crystal  symmetry  case  functional  defect formation energy at mid-gap [eV]
chalcopyrite GaAlAs2  I-42d  interstitial H, in the growth that favours it most  r²SCAN with HSE06 band edges  1.91
Zn4SeS3  P-43m  S on Zn's site, in the growth that favours it most  r²SCAN with HSE06 band edges  2.72
laurionite-type Pb(OH)I  -  oxygen-site sulfur, in equilibrium with the phases into which the crystal would decompose  r²SCAN with HSE06 band edges  1.44
Mg2Cd2TeSe3  C2, no. 5  selenium-site fluorine, site 4c at 0.25 0.24 0.26, in the growth that favours it most  r²SCAN+rVV10 with HSE06 band edges  1.11